Calculated properties

At the MACE-MPA-0 (machine-learned potential) level, thortveitite-type In2Si2O7 (-1% uniaxial strain along [001]) shows an energy relative to the unstrained cell of 0.487 meV/atom and a uniaxial stress, positive in tension of -1.244 GPa.
Experiment gives unstrained ZnO (hexagonal, P63mc) a refractive index of 2.02 (anisotropic). At the DD-RSH-CAM level, B3 ZnO (+3.38% shear strain between [110] and [001]) (remark: doubtful: differences from other cells or methods may come from unequal k-meshes, smearings or other settings) shows an onset of strong absorption (10 per μm) of 3.285 eV, a reflectance at 589 nm of 11.94 % and a refractive index at 589 nm of 2.056.